Computed values

We ran r2SCAN molecular dynamics on the recoil ejection of Sb from the surface of clean GaSb(110) surface (PKA: outermost Sb with 3 Sb–Ga bonds to the surface, E_PKA = 7.927 eV, direction: outward normal, cell: 1.58 nm², temperature: 0 K, one trajectory) and found that its outward normal displacement of Sb at t = 159.54 fs is 3.52 angstrom and its outward normal displacement of Sb at t = 207.54 fs is 4.06 angstrom.